According to r2SCAN meta-GGA, Zr4Nb2CN5 in P2/m (close pair) has a shortest C–C distance of 3.222 Å. At the DFT (PBEsol) level, Sc₉Al₆C₂N₁₃ in Cm (short dopant–dopant distance) shows a shortest C–C distance of 1.573 Å.